r2SCAN on r2SCAN+rVV10 geometries run on a-HfO2 functionalized with OH at 6.7 groups/nm², N atom (bonded to 2 C and Hf; accepting an H bond from O) of intact adsorbed HfCp(NMe2)3, surface coverage 0.84 nm⁻² (remark: one small patch, and a learned potential made the glass; at best metastable, as a reacted form is lower; a bond of the surface opens) finished: Bader charge on N in the ground state = -1.27 e, Bader charge of N with the core hole (hole charge included) = -1.20 e, screening electrons gained by the adsorbate with the core hole (Bader count, which overstates charge transfer) = 0.13
r2SCAN on r2SCAN+rVV10 geometries run on GaN(0001), with H on three in four of the top Ga atoms, surface N atom (bonded to 4 Ga; 0.8 Å below the surface's top heavy atom; N-Ga 1.91 to 1.96 Å; one of 3 alike) (remark: the slab has an unscreened polarization field) finished: Bader charge on N in the ground state = -1.61 e, Bader charge of N with the core hole (hole charge included) = -1.35 e
r2SCAN on r2SCAN+rVV10 geometries run on bare, unpassivated (001) surface of the C54 polymorph of TiSi2, N atom (bonded to N, and to Si and Ti of the surface) of intact adsorbed N2O, surface coverage 0.64 nm⁻² (remark: the thin slab distorts; the surface is metastable, as it has a lower form; at best metastable, as a reacted form is lower) finished: Bader charge on N in the ground state = -1.20 e, Bader charge of N with the core hole (hole charge included) = -1.06 e, screening electrons gained by the adsorbate with the core hole (Bader count, which overstates charge transfer) = 0.68
r2SCAN on r2SCAN+rVV10 geometries run on amorphous Si3N4 slab terminated by NH2 (4.3 nm⁻²) and NH (4.3 nm⁻²), N atom (bonded to 2 C and Sn; one of 3 alike) of intact adsorbed Sn(NMe2)4, surface coverage 0.86 nm⁻² (remark: one small patch, and a learned potential made the glass; the surface is metastable, as it has a lower form; partly dissociated, with a bond stretched by over 18%; a bond of the surface opens) finished: Bader charge on N in the ground state = -1.28 e, Bader charge of N with the core hole (hole charge included) = -1.19 e, screening electrons gained by the adsorbate with the core hole (Bader count, which overstates charge transfer) = 0.14, CLS_max − CLS_min for N 1s over like atoms (initial state) = 0.20 eV
r2SCAN on r2SCAN+rVV10 geometries run on clean RuAl(110), N atom (bonded to 2 N, and to Ru of the surface) of intact adsorbed benzotriazole, surface coverage 1.00 nm⁻² finished: Bader charge on N in the ground state = -0.20 e, Bader charge of N with the core hole (hole charge included) = -0.44 e, screening electrons gained by the adsorbate with the core hole (Bader count, which overstates charge transfer) = 0.89
r²SCAN run on tetragonal CuAl2 (I4/mcm), bound N–vacancy pair, with the vacancy on the Cu site,, nearest neighbors of N: 4 Al finished: q_Bader(N) = -2.44 e, V_Bader(N) = 16.1 Å³
r2SCAN on r2SCAN+rVV10 geometries run on clean NiAl(110), N atom (bonded to 2 Ni and 3 Al of the surface) of reacted NF3 (split into N (on Al and Ni) and 3 × F (on Al)), surface coverage 1.08 nm⁻² (remark: other products may be lower) finished: Bader charge on N in the ground state = -1.94 e, Bader charge of N with the core hole (hole charge included) = -1.58 e, screening electrons gained by the adsorbate with the core hole (Bader count, which overstates charge transfer) = 0.64
r²SCAN run on sinoite (Si2N2O), antimony incorporated on the silicon sublattice (SbSi), q = -1 finished: net Bader charge of one nitrogen atom located 3.9 Å from the centre of the defect = -2.31 e